beta-ThNi₂P₂, (100) surface, film thickness 10.2 Å
functional: r2SCAN
work function: 3.99 eV

In (P63/mmc), (10-10) surface, 8.6 Å film
functional: optB88-vdW
remark: doubtful: it includes the strain energy of another functional's geometry
surface energy: 0.38 J m-2
experiment: In (I4/mmm): mean surface energy = 0.674 J/m² (high temperature, near melting point)

ZrGa2-type TiAl₂, Sc replacing Ti, 1-in-12 replacement
functional: PBE
unit-cell edge length a: 3.953 angstrom
lattice parameter b: 12.20 angstrom
c-axis lattice parameter: 4.014 angstrom
mean dopant–neighbour distance over the 12 closest atoms: 2.880 angstrom
relative change in mean atomic volume: 1.090 %

NiFe (R-3m), (10-11) surface, film thickness 4.3 Å
functional: EAM (force field)
surface energy: 1.75 J m-2

TiNbS₄ (P-1)
functional: rev-vdW-DF2
mean atomic volume: 19.0 Å³/atom

MgZnO₂ (Cm), (010) surface, film thickness 4.9 Å
functional: SevenNet-0 (machine-learned potential)
surface energy: 1.16 J m-2

B1 lead sulfide, (001) surface, film thickness 14.8 Å
functional: WC
computed smallest direct gap: 0.699 eV
experiment: bulk PbS (rocksalt, Fm-3m): smallest direct gap = 0.41 eV (300 K)

WMo3S4Te4 (P3m1), neutral W-on-Mo antisite (site 2 of 3), 36-atom cell, from the pure elements
functional: rev-vdW-DF2
remark: doubtful: it includes the strain energy of another functional's geometry
formation energy: 0.16 eV

silicon carbide (SiC) (P6₃/mmc), (11-20) surface, film thickness 7.1 Å
functional: non-SCC DFTB (tight binding)
surface energy: 1.60 J m-2
experiment: SiC (phase not stated): mean surface energy = 2.8 J/m² (ceramic)

1T-TiS2 (P-3m1), neutral Ti vacancy, under +3% of biaxial strain in the (0001) plane, 27-atom cell, S-rich
functional: PBE+D3(BJ)
formation energy: 3.24 eV

TaWN₂ (Imm2), neutral vacant N site, cell size N_atoms = 32
functional: PBE
D(E) averaged from about 0.4 eV below to about 0.4 eV above EF: 0.313 states/eV per atom

Hf₂ZrSe₃Te₃, two-dimensional crystal
functional: r2SCAN
work function: 4.97 eV

CdZnO₂ (Pmn2₁), (010) surface, film thickness 6.1 Å
functional: PET-OMat-S (machine-learned potential)
surface energy: 1.87 J m-2

cobalt metastannate (CoSnO₃) (R32)
functional: PW91
remark: doubtful
D(E) averaged from about 0.4 eV below to about 0.4 eV above EF: 0.405 states/eV per atom
electron spin polarization in an energy window around EF: -88.56 %

CdNiCl₄ (C2/m), two-dimensional crystal, 2 monolayers
functional: rVV10
valence band maximum below the vacuum level: 7.17 eV

Mg₂Cl₃Br (P-6m2), (11-20) surface, film thickness 8.6 Å
functional: PET-OMAD-S (machine-learned potential)
surface energy: 0.06 J m-2

LiZn₃ (P6₃/mmc), Cu replacing Li, 1-in-6 replacement
functional: PET-MAD-S 1.6 (machine-learned potential)
substitutional energy: 0.37 eV

tuite (Ca₃P₂O₈), Si replacing P, x_Si = 12.5%
functional: PBEsol
remark: doubtful: the moment doesn't fit the electron count, so bands are partly filled on this k-mesh
total magnetic moment per cell: 0.864 Bohr magnetons
maximum spin magnetic moment on a single atom: 0.179 Bohr magnetons

FeCoNi (I4mm), (100) surface, film thickness 6.1 Å
functional: LDA
work function: 4.27 eV

In₃Ga₂As₃Sb₂ (R3m)
functional: PET-OMat-S+D3(BJ) (machine-learned potential)
C44: 21.76 GPa
Poisson's ratio (Voigt–Reuss–Hill average): 0.294
Vickers hardness (empirical model): 3.646 GPa
vL (polycrystal): 3.877 km s⁻¹
transverse acoustic velocity vT in polycrystalline form: 2.094 km s⁻¹
Debye temperature derived from elastic moduli: 227.2 K

manganese diselenide (MnSe₂) (Pa-3), (001) surface, film thickness 11.6 Å
functional: PBEsol
remark: not the ground state
work function: 4.78 eV

Zr₂CN (R-3m)
functional: optB88-vdW
D(E) averaged from about 0.2 eV below to about 0.2 eV above EF: 0.257 states/eV per atom
average band velocity magnitude at EF: 8.063 10⁵ m/s

In₂GaAl₂As₅ (R3m)
functional: PET-OMAD-S (machine-learned potential)
C44: 25.73 GPa

NaSc₃HgSbAs₃ (R3m)
functional: PET-OMat-S (machine-learned potential)
bulk modulus K: 43 GPa